Computed values

- In3BAs4 (R-3m, rhombohedral), pressurized to 6 GPa: SOGGA density of states within about 0.2 eV of the Fermi level 0.401 states/eV per atom
- RhAg2Cu2Al5 (Cm, monoclinic): r²SCAN+rVV10 density of states within about 0.2 eV of the Fermi level 0.259 states/eV per atom
- Sc3RuIr2In3 (P-62m, hexagonal): vdW-DF-cx (remark: doubtful) density of states within about 0.2 eV of the Fermi level 0.820 states/eV per atom
- In2BSbAs2 (Imm2), +1% uniaxial strain along [100], other dimensions held: HSE06 hybrid DFT density of states within about 0.2 eV of the Fermi level 0.044 states/eV per atom
- U2NiZnSn2 (P-6m2), +2% biaxial strain in the (0001) plane: HSE06 hybrid DFT density of states within about 0.2 eV of the Fermi level 0.595 states/eV per atom, spin polarisation near the Fermi level 19.48 %
- Pt3Te2 (R32, rhombohedral): N12-SX density of states within about 0.2 eV of the Fermi level 0.251 states/eV per atom
- 4H-metallic silver, uniaxially strained by -1% along [0001]: SCC-DFTB (tight binding) density of states within about 0.2 eV of the Fermi level 0.344 states/eV per atom, mean Fermi velocity 11.47 10⁵ m/s
- V3Ta2Al (P4/mmm), on the lattice of V3W2Al: DFT (PBEsol) density of states within about 0.2 eV of the Fermi level 0.916 states/eV per atom, shear modulus (Hill average) 71.49 GPa, Young's modulus (Hill average) 193.5 GPa, elastic constant C11 316.1 GPa, elastic constant C12 199.4 GPa, elastic constant C13 155.8 GPa
- MnNbZn4 (F-43m): DFT-LDA density of states within about 0.2 eV of the Fermi level 0.845 states/eV per atom, spin polarisation near the Fermi level 47.72 %, largest spin moment on one atom 2.464 μB
- Ca2PdAu3Al2 (P3m1): optB88-vdW density of states within about 0.2 eV of the Fermi level 0.472 states/eV per atom
- Ru3CoNi4 (P4/mmm, tetragonal): SCAN density of states within about 0.2 eV of the Fermi level 1.077 states/eV per atom, spin polarisation near the Fermi level -17.13 %, largest spin moment on one atom 1.997 μB
- CuBrI (Cmc21), at 4 GPa: PBEsol+D3(BJ) density of states within about 0.2 eV of the Fermi level 1.339 states/eV per atom
- RhPtNiGa (F-43m, cubic), +2.25% (110) biaxial strain: DFT-LDA density of states within about 0.2 eV of the Fermi level 1.222 states/eV per atom, mean Fermi velocity 1.848 10⁵ m/s, spin polarisation near the Fermi level -51.53 %, largest spin moment on one atom 0.498 μB, magnetocrystalline anisotropy (positive for an easy axis) 0.015 meV/atom, magnetocrystalline anisotropy per volume (positive for an easy axis) 0.185 MJ/m³
- Ca4AuCu3 (Pmm2, orthorhombic): r2SCAN meta-GGA density of states within about 0.2 eV of the Fermi level 0.544 states/eV per atom
- Nb6MoRh (Pmmm, orthorhombic): DFT-LDA (remark: doubtful: the k-mesh, or the interpolation on it, may be too coarse) density of states within about 0.2 eV of the Fermi level 0.641 states/eV per atom
- Cs2TaCl6 (P-3m1, trigonal), in the unit cell of Cs2TaBr6: r2SCAN meta-GGA density of states within about 0.2 eV of the Fermi level 1.411 states/eV per atom
- Ta2Ru4CoNi (P4/mmm, tetragonal): LAK density of states within about 0.2 eV of the Fermi level 0.908 states/eV per atom
- Co4RhAl5 (P4/mmm, tetragonal): r2SCAN meta-GGA (remark: doubtful) density of states within about 0.2 eV of the Fermi level 0.425 states/eV per atom
- In4AuSb5 (R-3m, rhombohedral): TASK (remark: doubtful) density of states within about 0.2 eV of the Fermi level 0.464 states/eV per atom
- BaEuAg2Cu2Ge4 (C222, orthorhombic): r2SCAN meta-GGA density of states within about 0.2 eV of the Fermi level 0.547 states/eV per atom, spin polarisation near the Fermi level 39.48 %, largest spin moment on one atom 6.830 μB
- RuCo5Cu2 (Immm, orthorhombic), applied [001]–[100] shear of +4.5%: LDA (VWN) density of states within about 0.2 eV of the Fermi level 1.406 states/eV per atom, spin polarisation near the Fermi level -44.57 %, largest spin moment on one atom 1.515 μB
- Ta3Hf3GeSi2 (P-62m, hexagonal): GAM density of states within about 0.2 eV of the Fermi level 0.645 states/eV per atom
- Cd3SnS3Se (P4/mmm, tetragonal), in the unit cell of Cd3ZnS3Se: HSE06 hybrid DFT density of states within about 0.2 eV of the Fermi level 0.099 states/eV per atom
- SmCuO2 (R-3m, rhombohedral): DFT (PBEsol) density of states within about 0.2 eV of the Fermi level 1.393 states/eV per atom, mean Fermi velocity 0.644 10⁵ m/s, spin polarisation near the Fermi level 100 %, largest spin moment on one atom 5.058 μB
- VTaSiC3 (P3m1, trigonal), uniaxially strained by +0.5% along [1-100]: r2SCAN meta-GGA density of states within about 0.2 eV of the Fermi level 0.431 states/eV per atom, energy relative to the unstrained cell 0.266 meV/atom, uniaxial stress, positive in tension 1.523 GPa
- Sb3Te4 (R-3m, rhombohedral): rev-vdW-DF2 density of states within about 0.2 eV of the Fermi level 0.527 states/eV per atom
- ScTi4In5 (P4/mmm, tetragonal): MS0 density of states within about 0.2 eV of the Fermi level 0.629 states/eV per atom, spin polarisation near the Fermi level 7.00 %, largest spin moment on one atom 0.474 μB
- FeCoIn (I4mm): HSE06 hybrid DFT density of states within about 0.2 eV of the Fermi level 0.340 states/eV per atom, spin polarisation near the Fermi level -46.42 %, largest spin moment on one atom 3.167 μB
- Y3TiO (Pm-3m, cubic): r2SCAN meta-GGA density of states within about 0.2 eV of the Fermi level 0.834 states/eV per atom, spin polarisation near the Fermi level -20.08 %, shear modulus (Hill average) 41.84 GPa, Young's modulus (Hill average) 105.5 GPa, elastic constant C11 105.4 GPa, elastic constant C12 57.31 GPa
- Cd4SSe2Te (P4/mmm), at 1.5 GPa: r2SCAN meta-GGA density of states within about 0.2 eV of the Fermi level 0.093 states/eV per atom
- BaYPt4 (F-43m, cubic): DFT-LDA density of states within about 0.2 eV of the Fermi level 0.725 states/eV per atom
- NiAs-type niobium(II) sulfide (P6_3/mmc, hexagonal), +3% [1-100] uniaxial strain, lateral dimensions fixed: DFT (PBEsol) density of states within about 0.2 eV of the Fermi level 0.665 states/eV per atom, mean Fermi velocity 5.173 10⁵ m/s, energy relative to the unstrained cell 10.61 meV/atom, uniaxial stress, positive in tension 7.434 GPa